Computed values

cubic LaMg₂ (Fd-3m, #227) / r2SCAN meta-GGA / frequency of the lowest Γ-point optical mode (negative values denote imaginary frequencies): 66.36 1/cm
MgZn7S5Se3 (P3m1) / r2SCAN+rVV10 / calculated bandgap energy: 2.10 eV
orthorhombic In₄Sb₃Se (Pmm2, #25) / r2SCAN meta-GGA / density of states within about 0.2 eV of the Fermi energy: 0.426 states/eV per atom
Rb2CdO2 (I4/mmm) / DFT (PBEsol) / frequency of the lowest Γ-point optical mode (negative values denote imaginary frequencies): 59.06 1/cm